Simulation summary

Calculations on Y2RhAgAl4 intermetallic (space group Amm2, No. 38) with HISS+SOC yield a calculated energy band gap of 0.00 eV.